amorphous InGaZnO4, Zn atom (bonded to 4 O; 3.41 Å from the defect) at interstitial H (charge -1; as H on metal; nearest metals In at 1.8 Å, Zn at 2.0 Å, Ga at 2.9 Å, Ga at 3.0 Å and Ga at 3.2 Å); DFT-r2SCAN (remark: not checked against measurements; a learned potential made the glass; usually not the lowest form at this charge; includes a lasting rearrangement of the glass; without the cell's charged background, about 0.2 eV higher per unit of positive charge; with the core hole its sign may differ); initial-state Zn 1s binding-energy shift (relative to its element's mean in the defect-free film) -0.19 eV; initial-state Zn 1s binding-energy shift (relative to the same atom without the defect) -0.07 eV
amorphous oxide with a metal composition of In:Ga:Zn = 2:1:1, Zn atom (bonded to 4 O; 2.62 Å from the defect) at interstitial H (charge -1; as a hydroxyl; nearest metals In at 2.4 Å, In at 2.6 Å, Zn at 2.6 Å, In at 2.6 Å and In at 3.3 Å); DFT-r2SCAN (remark: not checked against measurements; a learned potential made the glass; it may ionize in a larger cell; metals trap two of the electrons, and in HSE06 such forms are almost never as stable as charge +1; without the cell's charged background, about 0.2 eV higher per unit of positive charge; with the core hole its sign may differ); initial-state Zn 1s binding-energy shift (relative to its element's mean in the defect-free film) -0.08 eV; initial-state Zn 1s binding-energy shift (relative to the same atom without the defect) -0.08 eV
amorphous oxide with a metal composition of In:Ga:Zn = 1:1:4, Zn atom (bonded to 4 O; 2.68 Å from the defect) at an O vacancy holding two H (charge 0; as two H on metals; the missing O was bonded to 2 Ga and 1 Zn; nearest metals Zn at 1.9 Å, Ga at 1.9 Å, Ga at 2.1 Å, Ga at 3.0 Å and Ga at 3.1 Å); DFT-r2SCAN (remark: not checked against measurements; a learned potential made the glass; includes a lasting rearrangement of the glass; with the core hole its sign may differ); initial-state Zn 1s binding-energy shift (relative to its element's mean in the defect-free film) 0.28 eV; initial-state Zn 1s binding-energy shift (relative to the same atom without the defect) 0.00 eV
amorphous oxide with a metal composition of In:Ga:Zn = 1:1:2, Zn atom (bonded to 4 O; 3.19 Å from the defect) at interstitial H (charge -1; as H on metal; nearest metals Ga at 1.6 Å, Ga at 2.4 Å, In at 2.4 Å, Zn at 2.5 Å and Zn at 3.2 Å); DFT-r2SCAN (remark: not checked against measurements; a learned potential made the glass; usually not the lowest form at this charge; without the cell's charged background, about 0.2 eV higher per unit of positive charge; with the core hole its sign may differ); initial-state Zn 1s binding-energy shift (relative to its element's mean in the defect-free film) 0.05 eV; initial-state Zn 1s binding-energy shift (relative to the same atom without the defect) 0.13 eV
a-GaZnO (Ga:Zn = 2:1), Zn atom (bonded to 4 O; 2.55 Å from the defect) at interstitial H (charge -1; as a hydroxyl; nearest metals Zn at 2.6 Å, Zn at 2.6 Å, Zn at 2.6 Å, Zn at 2.7 Å and Zn at 2.7 Å); DFT-r2SCAN (remark: not checked against measurements; a learned potential made the glass; metals trap two of the electrons, and in HSE06 such forms are almost never as stable as charge +1; includes a lasting rearrangement of the glass; without the cell's charged background, about 0.2 eV higher per unit of positive charge; with the core hole its sign may differ); initial-state Zn 1s binding-energy shift (relative to its element's mean in the defect-free film) -0.15 eV; initial-state Zn 1s binding-energy shift (relative to the same atom without the defect) 0.10 eV
amorphous Ga-Zn oxide (Ga:Zn = 1:2), Zn atom (bonded to 3 O; to 4 O without the defect; 2.89 Å from the defect) at interstitial H (charge -1; as H on metal; nearest metals Ga at 1.5 Å, Zn at 2.2 Å, Zn at 2.3 Å, Zn at 2.9 Å and Zn at 3.4 Å); DFT-r2SCAN (remark: not checked against measurements; a learned potential made the glass; usually not the lowest form at this charge; without the cell's charged background, about 0.2 eV higher per unit of positive charge; with the core hole its sign may differ); initial-state Zn 1s binding-energy shift (relative to its element's mean in the defect-free film) 0.59 eV; initial-state Zn 1s binding-energy shift (relative to the same atom without the defect) 0.65 eV
a-InZnO (In:Zn = 1:3), Zn atom (bonded to 4 O; to 3 O without the defect; 3.89 Å from the defect) at interstitial H (charge -1; as a hydroxyl; nearest metals Zn at 2.4 Å, In at 2.5 Å, Zn at 2.6 Å, In at 2.6 Å and Zn at 2.8 Å); DFT-r2SCAN (remark: not checked against measurements; a learned potential made the glass; metals trap two of the electrons, and in HSE06 such forms are almost never as stable as charge +1; includes a lasting rearrangement of the glass; without the cell's charged background, about 0.2 eV higher per unit of positive charge; with the core hole its sign may differ); initial-state Zn 1s binding-energy shift (relative to its element's mean in the defect-free film) 0.22 eV; initial-state Zn 1s binding-energy shift (relative to the same atom without the defect) -0.33 eV
amorphous oxide with a metal composition of In:Ga:Zn = 2:1:3, Zn atom (bonded to 4 O; 3.06 Å from the defect) at interstitial H (charge -1; as a hydroxyl; nearest metals Zn at 2.4 Å, Zn at 2.5 Å, In at 2.6 Å, In at 2.6 Å and In at 2.7 Å); DFT-r2SCAN (remark: not checked against measurements; a learned potential made the glass; metals trap two of the electrons, and in HSE06 such forms are almost never as stable as charge +1; includes a lasting rearrangement of the glass; without the cell's charged background, about 0.2 eV higher per unit of positive charge; with the core hole its sign may differ); initial-state Zn 1s binding-energy shift (relative to its element's mean in the defect-free film) -0.24 eV; initial-state Zn 1s binding-energy shift (relative to the same atom without the defect) -0.16 eV